Task: estimate the HSE06 result for Ba$_2$InPuO$_6$ (space group P-1).
Answer: calculated VBM–CBM gap 2.71 eV

Q: What does r2SCAN+rVV10 give for Y$_5$AsTe$_5$ (space group C2/m)?
A: The As-site V$_{zz}$ is 4.93 ×10²¹ V/m², the EFG asymmetry parameter η at the As site is 0.20, the size of the As NMR quadrupolar coupling C$_Q$ is 37.1 MHz and the highest-frequency As NQR line is 18.7 MHz.

Q: What does r2SCAN+rVV10 give for Ba$_2$MnS$_4$ (space group Pnma)?
A: The Mn-site V$_{zz}$ is -4.07 ×10²¹ V/m², the EFG asymmetry parameter η at the Mn site is 0.57, the size of the Mn NMR quadrupolar coupling C$_Q$ is 32.5 MHz and the highest-frequency Mn NQR line is 9.23 MHz.

Q: What does r²SCAN give for Zr$_3$RhIrAuZn$_3$ (space group P-6)?
A: The G-modulus is 53.9 GPa, the elastic modulus (E) is 145 GPa, the Poisson's ratio σ is 0.34, the volumetric mass density is 10.3 g/cm^3, the bulk modulus is 149 GPa and the universal elastic anisotropy index is 0.71.

Task: estimate the r2SCAN+rVV10 result for La$_4$PtTe$_2$S (space group P2/m).
Answer: ε$_2$ at 0.5 eV excluding the intraband (Drude) term 40, ε$_2$ at 0.75 eV excluding the intraband (Drude) term 23, ε$_2$ at 1 eV excluding the intraband (Drude) term 13, ε$_2$ at 1.25 eV excluding the intraband (Drude) term 8.5, ε$_2$ at 1.5 eV excluding the intraband (Drude) term 8.1 and ε$_2$ at 2 eV excluding the intraband (Drude) term 4.1

Task: estimate the r2SCAN+rVV10 result for Ba$_3$Sr$_3$As$_2$P$_4$ (space group P-62m).
Answer: formation energy from the elements -1.27 eV per atom

Q: What does HSE06 give for RaMgPb (space group P4/nmm)?
A: The calculated band gap in the presence of spin-orbit coupling is 0.00 eV.

Q: What does r²SCAN give for HfMnAl2 (space group P4/mmm)?
A: The plasma frequency ω$_p$ is 3.38 eV, the v$_F$,rms is 4.53 ×10⁵ m/s, the ρλ is 20.7 ×10⁻¹⁶ Ω m², the smallest principal plasma frequency is 3.23 eV, the ħω_p (max) is 3.45 eV and the resistivity–mean free path product along the best axis is 19.9 ×10⁻¹⁶ Ω m².